DFT results

1. wurtzite AlN (P63mc), Sc on Al's site next to interstitial N, charge 0, spin 1/2, about Cs symmetry, nucleus: Al with 4 N at 1.81 to 1.87 Å, 1.81 Å from the atom with the most spin, mean of 2 alike: DD-PBE0 on HSE06 geometries ²⁷Al quadrupolar coupling constant 5.11 MHz, N↑ − N↓ in the atom's Voronoi cell 0.024 electrons
2. α-Al2O3 (R-3c), Tc on Al's site, charge -1, spin 1/2, about C3 symmetry, nucleus: Al with 6 O at 1.84 to 2.02 Å, 2.76 Å from the atom with the most spin, mean of 3 alike: PBEsol on HSE06 geometries ²⁷Al quadrupolar coupling constant -1.37 MHz, N↑ − N↓ in the atom's Voronoi cell 0.002 electrons
3. ordered Hf0.5Zr0.5O2 (Pc), Al-Al pair (Al_Zr–Al_Zr), polar orthorhombic phase, Hf and Zr in alternate (001) planes, charge -1, spin 1/2, about C1 symmetry, nucleus: Al with 6 O at 1.87 to 2.04 Å, part of the defect, 1.87 Å from the atom with the most spin: DD-PBE0 on HSE06 geometries (remark: this charge is never the stable one) ²⁷Al quadrupolar coupling constant -5.49 MHz, N↑ − N↓ in the atom's Voronoi cell -0.009 electrons
4. HfSiO4 (I4_1/amd), Al-Ti pair (Al_Si–Ti_Hf), charge +1, spin 1, about C1 symmetry, nucleus: Al with 4 O at 1.69 to 1.80 Å, part of the defect, 1.8 Å from the atom with the most spin: PBEsol on HSE06 geometries ²⁷Al quadrupolar coupling constant -12.4 MHz, N↑ − N↓ in the atom's Voronoi cell -0.006 electrons
5. C-type Y2O3, Al-Ge pair (Al_Y–Ge_Y), charge 0, spin 1/2, on the Y site with 6 O at a mean 2.28 Å and the Y site with 6 O at a mean 2.28 Å, about C1 symmetry, nucleus: Al with 4 O at 1.82 to 1.89 Å, part of the defect, 3.87 Å from the atom with the most spin: PBEsol on HSE06 geometries (remark: this charge is never the stable one) ²⁷Al quadrupolar coupling constant -5.36 MHz, N↑ − N↓ in the atom's Voronoi cell 0.001 electrons
6. HfO2 (Pca2_1), Al-F pair (Al_Hf–F_O), charge +1, spin 1/2, on the O site with 3 Hf at a mean 2.10 Å, about C1 symmetry, nucleus: Al with 5 O at 1.88 to 1.98 Å, part of the defect, 1.89 Å from the atom with the most spin: HSE06 hybrid DFT (remark: a lower, rearranged state exists; the electron may be partly the host's own) ²⁷Al quadrupolar coupling constant 11.1 MHz, nuclear quadrupole coupling asymmetry η 0.11, N↑ − N↓ in the atom's Voronoi cell -0.012 electrons, s-projected spin magnetization within the atom's PAW sphere -0.004 electrons, net p-electron spin within the atom's projector augmented-wave sphere -0.005 electrons, d contribution to the site's PAW-sphere spin magnetisation -0.002 electrons
7. ZrSiO4 (I4_1/amd), Al-Al pair (Al_Si–Al_Si), charge -1, spin 1/2, about Cs symmetry, nucleus: Al with 4 O at 1.73 Å, part of the defect, 3.3 Å from the atom with the most spin: DD-PBE0 on HSE06 geometries (remark: this charge is never the stable one) ²⁷Al quadrupolar coupling constant -9.71 MHz, N↑ − N↓ in the atom's Voronoi cell -0.001 electrons